[B2GP-PLYP-D3(BJ)//ωB97X-D3(BJ)] the gas-phase ion-pair formation e⁻ + Zr(NHMe)(NMe2)3 → Zr(NMe2)3⁺ + NHMe⁻ + e⁻ (remark: not checked against measurements): thermodynamic threshold energy at 0 K = 8.74 eV
[r²SCAN] tetragonal rutile SnO2, complex formed by a vacant Sn site and Nb incorporated on the Sn sublattice, lowest-energy configuration for each charge state (remark: not checked against measurements): (2-/3-) level relative to the valence band maximum = 1.23 eV, d(ET − EV)/dp, -2/-3 level = 10 meV/GPa, d[EC − ε(-2/-3)]/dP = 44 meV/GPa
[HISS] N-on-O substitutional defect near the amorphous Al2O3/amorphous InGa3Zn2O8 heterointerface, d = 5.2 Å from interface 1 into a-Al2O3, local coordination 4 × Al (remark: one site in one model; a metastable level in HSE06; includes a wider rearrangement of the stack; the same calculation in HSE06 missed its lab check): (+3/+2) charge transition level above the VBM of amorphous InGa3Zn2O8 = 2.52 eV, (+2/0) charge transition level above the VBM of amorphous InGa3Zn2O8 = 2.31 eV
[r2SCAN+rVV10//rev-vdW-DF2] decomposition of surface-bound CH3OH to surface-bound CH3O and H on Mo(110) with 7.1 coadsorbed CO per nm², slab cell with a surface area of 1.12 nm² (remark: the same calculation in rev-vdW-DF2 missed its lab check on clean surfaces' barriers; the barrier may be too high, as the path starts above the reactants' lowest state): intrinsic activation energy of the surface step, from the adsorbed reactant = 0.56 eV, reverse activation barrier from the separately adsorbed products = 1.78 eV, transition-state energy relative to that on the clean surface, both referenced to the gas phase = 0.00 eV
[r2SCAN+rVV10] AlN(0001), with three F for every four top Al atoms, C atom (bonded to 3 H and C) of intact adsorbed EtOH, coverage 1.00 per nm² (remark: the slab has an unscreened polarization field; a bond of the surface opens): carbon–hydrogen bond length = 1.09 angstrom, C–C bond length = 1.50 angstrom, height above the topmost non-hydrogen atom of the adsorbate-free surface = 2.3 angstrom
[r²SCAN] P_Mo at the coincidence interface of tetragonal MoSi2(110) with 3C-SiC(111) terminated by Si, interfacial solute density of one atom per 0.71 nm², 4:9 surface cells in coincidence at 0.1°, SiC side strained by -2% and -2.3% (remark: not checked against measurements; an idealized interface, with no sites tried inside the SiC): E_seg^FS, substitutional solute from bulk MoSi2 to the MoSi2 fracture surface (negative = bound) = -4.47 eV
[HSE06 on r2SCAN geometries] amorphous InGaZnO_x (In/Ga/Zn molar ratio 1/3/2), O atom (bonded to 1 In and 2 Ga; 3.78 Å from the defect) at an O vacancy (charge +2; the missing O was bonded to 1 In, 2 Ga and 1 Zn; nearest metals In at 2.1 Å, Zn at 2.3 Å, Ga at 2.4 Å, Ga at 2.4 Å and In at 2.8 Å) (remark: such values missed their lab check; a learned potential made the glass): electric quadrupole coupling constant C_Q of the O-17 nucleus = 3.58 MHz
[HSE] wurtzite ZnO (space group P63mc), Ga on Zn's site next to a vacancy of O, net spin 1 μB at charge +2 and 0 μB at charge +1 (remark: one charge is never the lowest (negative U); the pair isn't bound at some charges): (2+/+) level relative to the valence band maximum = 0.82 eV, (2+/+) level's depth below the conduction band minimum = 1.72 eV
[PBEsol on r2SCAN geometries] F-modified H-Si(110) (originally one H on each top Si, 2.4 F/nm² in place of H), recoil ejection of SiF from the surface, outward momentum normal to the surface imparted to the entire SiF moiety, attached via 3 Si–Si bonds with its Si lying 1.31 Å beneath the topmost atom, 1.25 nm² simulation cell, 0 K (remark: the same calculation in r2SCAN missed its lab check on differences between elements' cohesive energies): energy cost of removing a neutral SiF group with both fragment and surface held rigid = 6.55 eV
[optB86b-vdW on r2SCAN geometries] NbSi2 (space group P6_222), Re incorporated on the Nb sublattice, element-rich limits at μi = μi(pure element) or where a vacancy formation energy reaches zero, other compounds neglected (remark: not checked against measurements): solution energy of Re under Nb-rich conditions, relative to bulk Re = 0.93 eV, solution energy of Re under Si-rich conditions, relative to bulk Re = -0.67 eV
[HISS] O vacancy with added N near the amorphous HfO2/amorphous SiO2 interface, depth in a-HfO2 = 5.5 Å, relative to interface 1 (remark: one site in one model; a lower structure may be missing; includes a wider rearrangement of the stack; not checked against measurements): energy required to remove the N atom to a free neutral atom at fixed defect charge +2 = 1.86 eV
[PBE0-D3(BJ) on r2SCAN+rVV10 geometries] amorphous GeSe, reaction Ge-Se + NH3 → Ge-NH2 + H-Se of one molecule with one Ge-Se bond, at one 2.4 Å bond picked as typical, with the attacked Ge bonded to 4 Se, and the leaving Se to 2 Ge at an angle of 98° to the bond (remark: a learned potential made the glass): calculated E_LUMO − E_HOMO at Γ for the starting cell without the molecule = 1.92 eV, calculated reactant-state energy gap of the cell at the Gamma point (molecule alongside) = 1.95 eV, calculated Γ-point band gap of the product supercell = 1.83 eV
[r²SCAN] layered hexagonal (held flat) AlN with Li on 16.7% of the cation sites and Ta on 16.7% of the cation sites, stress-free, one quasi-random Al32Li8Ta8N48 cell (remark: not checked against measurements): a-axis lattice constant = 3.365 angstrom, c-axis lattice constant = 4.268 angstrom
[r²SCAN] ZrN (space group Fm-3m), relaxed [111] tensile loading at a fixed hydrostatic pressure of 4 GPa, with the pressurized crystal as the stress and strain reference: separation of the zirconium–nitrogen neighbours most extended by the load at 12.5% applied tensile strain = 2.338 angstrom, separation of the zirconium–nitrogen neighbours most extended by the load at 15% applied tensile strain = 2.353 angstrom, separation of the zirconium–nitrogen neighbours most extended by the load at 17.5% applied tensile strain = 2.370 angstrom, separation of the zirconium–nitrogen neighbours most extended by the load at 20% applied tensile strain = 2.388 angstrom
[RPBE] Ru substituting for Si at the tetragonal WSi2(110)/Ti-terminated TiN(111) coincidence interface, interfacial solute density of one atom per 0.71 nm², 4:9 surface cells in coincidence at 0.2°, TiN side strained by 1.2% and 0.4% (remark: the same calculation in r2SCAN missed its lab check; an idealized interface, with no sites tried inside the TiN; the conductor would break within itself first): Rice-Wang change in work of separation per solute atom, solute on the WSi2 fracture surface (negative if embrittling) = -1.00 eV
[LAK on r2SCAN geometries] wurtzite-phase CdS (P6_3mc) with an Ga concentration of 2.8×10²⁰ cm⁻³ (1.39% of the Cd sites), periodically arranged neutral impurities, cell dimensions from r2SCAN+rVV10 for the undoped crystal, no spin-orbit interaction (remark: not checked against measurements): doping shift ΔEv of the lowest-energy component of the split VB edge = -0.254 eV, share of the valence-band-edge spectral weight in the lowest split level = 9 %, doping-induced shift of the second-lowest sublevel of the split valence band edge = 0.000 eV, spectral weight w of the second-lowest-lying state split from the VB edge = 88 %
[r2SCAN+rVV10] hydroxylated MgO(111) with 13.1 bridging OH per nm², etch step *Mg + *OH + HI(g) → *Mg-I + H2O(g) (HI turning OH into H2O), A_cell = 0.91 nm²: calculated pre-reaction bandgap of the thin slab with surface states = 3.22 eV, calculated gap between the highest occupied and lowest unoccupied levels of the thin slab, surface states included, after the step and loss of any gaseous product = 3.17 eV
[r2SCAN-D4/SMD//B3LYP-D4] the aqueous cleavage of the Si-N bond of SiF3-NHSi(NH2)3 (a cluster model of silicon nitride) by water, 3 further explicit waters, in pure water, associative path (remark: this method missed its lab check; ωB97M-V's Si-N barriers are far below those from measured etch rates): overall free-energy barrier ΔG‡ (25 °C, largest climb from the reactants or any earlier minimum) = 42.9 kJ/mol, log10 of the pseudo-first-order Eyring rate constant per bond in s⁻¹ at 25 °C in pure water = 5.3
[optB88-vdW on rev-vdW-DF2 geometries] clean Ir(111) single-crystal surface, ordered monolayer of the phosphonic acid C11H26NO3P (R-PO(OH)2 → RPO3H* + ½ H2, R = 11-aminoundecyl) (remark: this kind of calculation missed its lab check): surface coverage that minimizes the energy per molecule (out of 3.93, 4.49 and 5.24) = 3.93 molecules/nm²
[HSE] a Ge dangling bond (backed by two Si and one Ge) near the interface of SiO2 on relaxed Si0.5Ge0.5(001), 1.4 Å into the Si0.5Ge0.5 from interface 1, total charge +1, reaction: Ge-H + H on an anion → bare Ge + H2 (remark: one path at one site in one model; this method missed its lab check): E_saddle w.r.t. isolated dangling bond (q = 0) + H2(g) + hole at the Si0.5Ge0.5 VB edge = 0.53 eV, ΔE of the final state (reference: dangling bond alone at q = 0, free H2, one hole at the Si0.5Ge0.5 VBM) = 0.14 eV
[r2SCAN+rVV10] clean (110)-oriented GaAs surface, reaction PH2C(CH3)3(g) → PHC(CH3)3* + H* (dissociative adsorption; PHC(CH3)3 goes to the As atom and H to the Ga atom) at two top atoms that face each other across a trough (bare Ga and bare As), in-plane supercell area 1.35 nm² (remark: not checked against measurements): E_ads of the unreacted molecule (negative = bound) = -1.22 eV, reaction energy relative to the separated reactants = -0.27 eV
[r²SCAN] Ni2Si (space group Pnma), B diffusing interstitially (remark: not checked against measurements; reaching this path from the most stable site may cost more): Em (3D diffusion, without ZPE) = 1.00 eV, ZPE-corrected migration barrier for 3D diffusion = 0.97 eV
[PBEsol ΔSCF on HSE06 geometries] HfO2 on (0001) GaN, O atom (bonded to 1 N at 1.48 Å and 2 Hf at 2.35 to 2.40 Å; 1.5 Å from the defect's centre; 0.4 Å into the amorphous HfO2 from the interface at the N face (000-1) of GaN) at an N dangling bond (backed by three Ga) (charge +1; 0.9 Å into the GaN from the interface at the N face (000-1) of GaN) in a stack (remark: atoms' shifts narrowly missed their lab check; one small model of the interface; the defect has rebonded away from its first site): EB(O 1s, with defect) − EB(O 1s, same atom without defect) = 1.54 eV, initial-state contribution to the O 1s core-level shift relative to the same atom without the defect = 1.57 eV, O 1s chemical shift due to final-state effects, relative to the same atom in the defect-free system = -0.03 eV
[LAK on r2SCAN geometries] amorphous InGaZnO_x (In/Ga/Zn molar ratio 2/3/1), O atom (bonded to 2 Ga and 1 Zn; to 3 Ga without the defect; 2.34 Å from the defect) at an O vacancy (charge +2; the missing O was bonded to 2 In, 1 Ga and 1 Zn; nearest metals In at 2.0 Å, Zn at 2.0 Å, In at 2.4 Å, Ga at 2.6 Å and Ga at 3.6 Å) (remark: such values missed their lab check; a learned potential made the glass): electric quadrupole coupling constant C_Q of the O-17 nucleus = 3.65 MHz